DFT results

[HISS] Cd2Zn2S3Se in R3m, rhombohedral, (11-20)-oriented surface, 10.0 Å film (remark: doubtful: it includes the strain energy of another functional's geometry): surface formation energy = 0.42 J m-2
[HSE06] LaIr2PdAl4 in R-3m, (10-10) surface, 4.9 Å film (remark: doubtful: it includes the strain energy of another functional's geometry): surface formation energy = 1.48 J m-2
[r2SCAN] Ca2ZnO3 in Cmc21, (110) surface, 11.2 Å film (remark: doubtful: the cells may differ in a second way, such as a distortion that only some of them made, so their differences needn't come from the stated change): surface formation energy = 1.37 J m-2
[MACE-MPA-0 (machine-learned potential)] TaWMo in Fmm2, (100) surface, 7.9 Å film: surface formation energy = 3.48 J m-2
[r2SCAN] AgSb3 in R-3m, rhombohedral, (11-20)-oriented surface, 12.6 Å film (remark: doubtful: the cell's symmetry or starting geometry may have kept it from a lower structure): surface formation energy = 0.46 J m-2
[HSE06] Ti2Nb3Ru5 in C2/m, monoclinic, (100)-oriented surface, 6.5 Å film (remark: doubtful: it includes the strain energy of another functional's geometry): surface formation energy = 2.61 J m-2
[LDA] BaAgSi in P6_3/mmc, hexagonal, (11-20)-oriented surface, 4.4 Å film (remark: doubtful: it includes the strain energy of another functional's geometry): surface formation energy = 0.97 J m-2
[r2SCAN] Cs5HF4 in I4/m, (110) surface, 6.7 Å film: surface formation energy = 0.24 J m-2
[PET-MAD-S 1.6 (machine-learned potential)] LaAu2ZnGa2 in P-3m1, trigonal, (11-20)-oriented surface, 4.4 Å film: surface formation energy = 0.99 J m-2
[HISS] Y2AgSe in Cmcm, orthorhombic, (001)-oriented surface, 8.3 Å film (remark: doubtful: it includes the strain energy of another functional's geometry): surface formation energy = 1.04 J m-2
[rev-vdW-DF2] MgPt8 in I4/mmm, tetragonal, (110)-oriented surface, 11.7 Å film (remark: doubtful: it includes the strain energy of another functional's geometry): surface formation energy = 2.21 J m-2
[PBEsol] hexagonal NbSi2, (0001)-oriented surface, 6.6 Å film: surface formation energy = 2.51 J m-2